DFT results

compound & symmetry & case & method & result \\
\hline
Zr5TiN6 & C2/m & neutral Ti_Zr defect (site 3 of 3), 36 atoms/cell & DFT (PBEsol) & density of states within about 0.4 eV of the Fermi energy 0.385 states/eV per atom \\
Sc4Ni8Pt8ZnAu3 & Fmm2 & - & DFT (r2SCAN) & density of states within about 0.4 eV of the Fermi energy 0.712 states/eV per atom; ΔH_mix relative to ScNi2Pt2Au (Imm2) and ScNi2Pt2Zn (Imm2) -8.076 meV/atom \\
Sn4S6SeTe & P3m1 & - & r2SCAN+rVV10 & density of states within about 0.4 eV of the Fermi energy 0.147 states/eV per atom \\
CaMgSc2Zn4 & R-3m & neutral V_Ca defect, 32 atoms/cell & DFT (PBEsol) & density of states within about 0.4 eV of the Fermi energy 0.587 states/eV per atom \\